{"compound": "amorphous InGaZnO4 of low density (5.53 g/cm³)", "system": "O atom (bonded to 3 In and 1 Zn; 3.23 Å from the defect) at an O vacancy (charge 0; the missing O was bonded to 2 In and 1 Zn; nearest metals In at 1.6 Å, In at 1.9 Å, Zn at 3.4 Å, Zn at 3.4 Å and Zn at 3.5 Å)", "method": "HSE06 on r²SCAN geometries", "remark": "such values missed their lab check; a learned potential made the glass", "electric quadrupole coupling constant C_Q of the O-17 nucleus [MHz]": -1.68}